Computed values

DFT (r2SCAN) predicts that ordered Hf0.5Zr0.5Ru (P4/mmm) has a formation energy of -0.8 eV per atom. DFT (r2SCAN) predicts that V5Ga3 (I4/mcm) has a formation energy of -0.3 eV per atom.